DFT results

Crystal	Symmetry	Method	Result	expt.
Mg<sub>2</sub>Cd<sub>2</sub>O<sub>5</sub>H<sub>2</sub>	P-3m1	r²SCAN+rVV10 shifted to the HSE06 gap	n<sub>∞</sub> 1.90; electronic dielectric constant 3.60; n(589 nm) 1.95; long-wavelength birefringence 0.027; birefringence at 589 nm 0.016; Abbe number 20	-
MgFe<sub>4</sub>P<sub>4</sub>O<sub>16</sub>	P-1	r²SCAN+U shifted to the HSE06 gap	n<sub>∞</sub> 1.69; electronic dielectric constant 2.87; n(589 nm) 1.74; long-wavelength birefringence 0.076; birefringence at 589 nm 0.094; E<sub>onset</sub> (direct absorption, α = 1/μm) 2.92 eV	-
Ag<sub>2</sub>PoI<sub>4</sub>	I4/m	r²SCAN+rVV10 shifted to the HSE06 gap	n<sub>∞</sub> 2.55; electronic dielectric constant 6.50; n(589 nm) 2.84; long-wavelength birefringence 0.531; birefringence at 589 nm 0.772; E<sub>onset</sub> (direct absorption, α = 1/μm) 2.53 eV	-
strontium niobium oxynitride (SrNbO<sub>2</sub>N)	P4mm	r²SCAN shifted to the HSE06 gap	n<sub>∞</sub> 2.19; electronic dielectric constant 4.82; n(589 nm) 2.26; long-wavelength birefringence 0.253; birefringence at 589 nm 0.276; Abbe number 26	-
Bi<sub>4</sub>O<sub>7</sub>	P-1	r²SCAN shifted to the HSE06 gap	n<sub>∞</sub> 2.40; electronic dielectric constant 5.74; n(589 nm) 2.58; long-wavelength birefringence 0.092; birefringence at 589 nm 0.125; E<sub>onset</sub> (direct absorption, α = 1/μm) 2.41 eV	-
MnPbRb<sub>2</sub>Cl<sub>6</sub>	Fm-3m	r²SCAN+U+rVV10 shifted to the HSE06 gap	n<sub>∞</sub> 1.82; electronic dielectric constant 3.30; n(589 nm) 1.86; Abbe number 23; E<sub>onset</sub> (direct absorption, α = 1/μm) 4.28 eV; calculated absorption onset energy minus bandgap 0.27 eV	-
Li4Tb3BiS8	R-3m	r²SCAN shifted to the HSE06 gap	n<sub>∞</sub> 2.47; electronic dielectric constant 6.12; n(589 nm) 2.62; long-wavelength birefringence 0.112; birefringence at 589 nm 0.139; Abbe number 13	-
ordered Ba<sub>0.75</sub>Sr<sub>0.25</sub>Y<sub>2</sub>CuO<sub>5</sub>	Pm	r²SCAN shifted to the HSE06 gap	n<sub>∞</sub> 1.98; electronic dielectric constant 3.94; n(589 nm) 2.03; long-wavelength birefringence 0.076; birefringence at 589 nm 0.098; Abbe number 28	-
cobalt dititanate (CoTi<sub>2</sub>O<sub>5</sub>)	C2/c	r²SCAN+U shifted to the HSE06 gap	n<sub>∞</sub> 2.30; electronic dielectric constant 5.27; n(589 nm) 2.40; long-wavelength birefringence 0.073; birefringence at 589 nm 0.083; Abbe number 16	-
RhBa<sub>2</sub>F<sub>8</sub>	C2/m	r²SCAN shifted to the HSE06 gap	n<sub>∞</sub> 1.57; electronic dielectric constant 2.48; n(589 nm) 1.60; long-wavelength birefringence 0.081; birefringence at 589 nm 0.099; E<sub>onset</sub> (direct absorption, α = 1/μm) 2.37 eV	-
strontium orthogermanate (Sr<sub>2</sub>GeO<sub>4</sub>)	I4/mmm	r²SCAN shifted to the HSE06 gap	n<sub>∞</sub> 1.88; electronic dielectric constant 3.54; n(589 nm) 1.91; long-wavelength birefringence 0.019; birefringence at 589 nm 0.021; Abbe number 45	-
MnTl<sub>2</sub>KCl<sub>6</sub>	P-1	r²SCAN+U+rVV10 shifted to the HSE06 gap	n<sub>∞</sub> 1.94; electronic dielectric constant 3.76; n(589 nm) 2.08; long-wavelength birefringence 0.154; birefringence at 589 nm 0.524; E<sub>onset</sub> (direct absorption, α = 1/μm) 1.91 eV	-
Cs4Y3ScSe8	R-3m	r²SCAN+rVV10 shifted to the HSE06 gap	n<sub>∞</sub> 2.31; electronic dielectric constant 5.33; n(589 nm) 2.47; long-wavelength birefringence 0.072; birefringence at 589 nm 0.108; E<sub>onset</sub> (direct absorption, α = 1/μm) 3.18 eV	-
Sr2OIBr	C2/m	r²SCAN+rVV10 shifted to the HSE06 gap	n<sub>∞</sub> 1.79; electronic dielectric constant 3.21; n(589 nm) 1.83; long-wavelength birefringence 0.018; birefringence at 589 nm 0.020; Abbe number 31	-
Bi2Pd3O8	C2/m	r²SCAN shifted to the HSE06 gap	n<sub>∞</sub> 2.93; electronic dielectric constant 8.57; n(589 nm) 3.51; long-wavelength birefringence 0.233; birefringence at 589 nm 0.855; E<sub>onset</sub> (direct absorption, α = 1/μm) 1.56 eV	-
sinhalite (AlMgBO<sub>4</sub>)	-	r²SCAN shifted to the HSE06 gap	n<sub>∞</sub> 1.65; electronic dielectric constant 2.73; n(589 nm) 1.66; long-wavelength birefringence 0.010; birefringence at 589 nm 0.010; Abbe number 97	refractive index 1.685 (sinhalite, single crystal, at 589 nm, mean over directions), size of the birefringence 0.039 (sinhalite, at 589 nm)